DFT results

crystal; space group; system; functional; result
aluminum perrhenate; R3m; -; r2SCANh; magnetic moment 0.00 μB per atom
Mn2AlHf2N5; R3m; -; DFT (r2SCAN); "crystallographic density Dx 7.86 g cm⁻³; energy relative to competing phases 25 meV per atom; cohesive energy 6.04 eV per atom"
Cu2HfSe3; C2/m; -; hybrid DFT (HSE06); magnetic moment 0.00 μB per atom
MgSi12C12; P3m1; -; hybrid DFT (HSE06); atomic volume 10.5 A^3/atom
HgZn7Se4S4; P-42m; wavelength: 405, thickness: 500, diameter: 20, bias: 1.2, gap: HSE06, bands: semilocal; HSE06, with r2SCAN's spin-orbit correction; computed band gap energy Eg of the photodiode material 2.13 eV
lead metaniobate; P-31m; -; G0W0 with spin-orbit coupling; computed bandgap energy 3.45 eV
D03 TaW3; -; -; DFT (r2SCAN); "avg. imaginary dielectric constant from band-to-band transitions (800–2500 nm) 32.6; mean absorption cross section per unit volume of a small sphere in water at wavelengths from 700 to 1350 nm 4.4 μm² per μm³; mean absorption cross section per unit volume of a small sphere in water at wavelengths from 400 to 700 nm 12.0 μm² per μm³"
(NH4)4NbW4O15; P-4; -; DFT (r2SCAN); formation energy from the elements -1.36 eV per atom